{"compound": "hydroxylated α-Al₂O₃(0001) with 15.3 bridging OH per nm²", "system": "reaction O-H* + Al(OMe)3 → O-Al(OMe)2* + MeOH (first ligand exchange), periodic cell with a 1.37 nm² cross section", "method": "r²SCAN+rVV10", "length of the new Al-O bond in the product [Å]": 1.74}